DFT results

the gas-phase dissociation SiCl(OH)⁺ → SiCl⁺ + OH / ωB97M-V//ωB97X-D3(BJ) (remark: not checked against measurements) / 0 K dissociation energy: 3.05 eV
gas-phase dissociation InMe(NEt2)⁻ → In(NEt2) + CH3⁻ / ωB97M-V//ωB97X-D3(BJ) (remark: not checked against measurements) / 0 K dissociation energy: 2.35 eV
the gas-phase dissociation nPrCOOH⁺ (rearranged) → CH3CH2CH2CO2⁺ (as loosely held pieces) + H, parent molecule: butyric acid / ωB97M-V//ωB97X-D3(BJ) (remark: not checked against measurements) / 0 K dissociation energy: 1.54 eV
gas-phase dissociation ZnMeCl⁺ → ZnCl⁺ + CH3 / ωB97M-V//ωB97X-D3(BJ) (remark: not checked against measurements) / 0 K dissociation energy: 1.76 eV